When HfCuIr<sub>2</sub>Co<sub>2</sub>Al<sub>2</sub> in No. 115 (-1.5% biaxial strain parallel to (001)) is calculated with r2SCAN meta-GGA, the lattice constant a is 4.156 Å, the lattice constant c is 6.119 Å, the density is 12.54 g/cm³, the mean distance to the nearest neighbour is 2.558 Å, the shortest distance from Ir to its first shell of neighbours is 2.546 Å and the longest distance from Ir to its first shell of neighbours is 3.198 Å.